First-principles data

r²SCAN run on Ag2BeGeO4 [I-4], at 300 K finished: lattice thermal conductivity along the a axis within a single 100 nm grain = 1.7 W/m·K, intragranular κ_lat along the b axis (grain size 100 nm) = 1.7 W/m·K, single-grain lattice thermal conductivity κl (c axis, 100 nm grain) = 1.1 W/m·K
r²SCAN run on GaAlO2 [R-3m], at 600 K (remark: These force constants put the top of the spectrum at 736 cm⁻¹, where frozen waves give 822, so the fit is doubtful) finished: lattice thermal conductivity along the a axis within a single 100 nm grain = 16 W/m·K, intragranular κ_lat along the b axis (grain size 100 nm) = 16 W/m·K, single-grain lattice thermal conductivity κl (c axis, 100 nm grain) = 4.0 W/m·K
r2SCAN+rVV10 run on Sr3As2 [Pnma], at 300 K finished: lattice thermal conductivity along the a axis within a single 100 nm grain = 1.2 W/m·K, intragranular κ_lat along the b axis (grain size 100 nm) = 1.6 W/m·K, single-grain lattice thermal conductivity κl (c axis, 100 nm grain) = 0.91 W/m·K
r²SCAN run on Cu2ZnSiSe4 [I-42m], at 600 K finished: lattice thermal conductivity along the a axis within a single 100 nm grain = 1.6 W/m·K, intragranular κ_lat along the b axis (grain size 100 nm) = 1.6 W/m·K, single-grain lattice thermal conductivity κl (c axis, 100 nm grain) = 1.3 W/m·K
r2SCAN+rVV10 run on CaSc2Se4 [P2/m], at 600 K finished: lattice thermal conductivity along the a axis within a single 100 nm grain = 2.6 W/m·K, intragranular κ_lat along the b axis (grain size 100 nm) = 3.2 W/m·K, single-grain lattice thermal conductivity κl (c axis, 100 nm grain) = 1.6 W/m·K
r²SCAN run on Na4PbGe2S6 [C2], at 300 K finished: lattice thermal conductivity along the a axis within a single 100 nm grain = 0.76 W/m·K, intragranular κ_lat along the b axis (grain size 100 nm) = 0.69 W/m·K, single-grain lattice thermal conductivity κl (c axis, 100 nm grain) = 0.89 W/m·K
r²SCAN run on Cu2ZnSiTe3S [Cm], at 300 K finished: lattice thermal conductivity along the a axis within a single 100 nm grain = 3.1 W/m·K, intragranular κ_lat along the b axis (grain size 100 nm) = 3.0 W/m·K, single-grain lattice thermal conductivity κl (c axis, 100 nm grain) = 2.7 W/m·K
r2SCAN+U run on VP2O7 [P21], at 600 K finished: lattice thermal conductivity along the a axis within a single 100 nm grain = 2.2 W/m·K, intragranular κ_lat along the b axis (grain size 100 nm) = 1.6 W/m·K, single-grain lattice thermal conductivity κl (c axis, 100 nm grain) = 1.8 W/m·K
r²SCAN run on calcium peroxide (CaO2) [Immm], at 300 K finished: lattice thermal conductivity along the a axis within a single 100 nm grain = 7.0 W/m·K, intragranular κ_lat along the b axis (grain size 100 nm) = 7.8 W/m·K, single-grain lattice thermal conductivity κl (c axis, 100 nm grain) = 11 W/m·K
r²SCAN run on Cu3VTeS3 [R3m], at 300 K finished: lattice thermal conductivity along the a axis within a single 100 nm grain = 3.6 W/m·K, intragranular κ_lat along the b axis (grain size 100 nm) = 3.6 W/m·K, single-grain lattice thermal conductivity κl (c axis, 100 nm grain) = 3.7 W/m·K
r²SCAN run on TiGeO4 [Cmmm], at 600 K finished: lattice thermal conductivity along the a axis within a single 100 nm grain = 4.6 W/m·K, intragranular κ_lat along the b axis (grain size 100 nm) = 6.1 W/m·K, single-grain lattice thermal conductivity κl (c axis, 100 nm grain) = 10 W/m·K
r2SCAN+U run on orthorhombic neodymium chromite, at 600 K finished: lattice thermal conductivity along the a axis within a single 100 nm grain = 2.8 W/m·K, intragranular κ_lat along the b axis (grain size 100 nm) = 3.1 W/m·K, single-grain lattice thermal conductivity κl (c axis, 100 nm grain) = 3.0 W/m·K